First-principles data

amorphous SiO₂ bearing 2.1 trimethylsiloxy (OSiMe3) groups and 2.1 OH groups per nm², recoil ejection of H from the surface, 8.55 eV H recoil perpendicular to and away from the surface, site 3.80 Å below the outermost atom, 1 H–O surface bond, cell area 1.45 nm², 0 K, one run | r2SCAN molecular dynamics (remark: a learned potential made the glass) | site-projected magnetic moment of the H (atomic spheres) at 1.36 fs 0.00 Bohr magnetons | site-projected magnetic moment of the H (atomic spheres) at 2.89 fs 0.00 Bohr magnetons | site-projected magnetic moment of the H (atomic spheres) at 4.75 fs 0.00 Bohr magnetons | site-projected magnetic moment of the H (atomic spheres) at 6.94 fs 0.20 Bohr magnetons | site-projected magnetic moment of the H (atomic spheres) at 9.31 fs 0.18 Bohr magnetons | site-projected magnetic moment of the H (atomic spheres) at 12.18 fs 0.16 Bohr magnetons
H-terminated Si₀.₅Ge₀.₅(100)-(2×1) (one H per dimer atom) after addition of 3.3 HCl per nm², recoil ejection of H from the surface, 3.337 eV H recoil perpendicular to and away from the surface, site 2.10 Å below the outermost atom, 1 H–Ge surface bond, cell area 1.22 nm², 0 K, one run | r2SCAN molecular dynamics | site-projected magnetic moment of the H (atomic spheres) at 2.26 fs 0.00 Bohr magnetons | site-projected magnetic moment of the H (atomic spheres) at 5.26 fs 0.00 Bohr magnetons | site-projected magnetic moment of the H (atomic spheres) at 9.77 fs 0.33 Bohr magnetons | site-projected magnetic moment of the H (atomic spheres) at 16.15 fs 0.36 Bohr magnetons | site-projected magnetic moment of the H (atomic spheres) at 24.37 fs 0.38 Bohr magnetons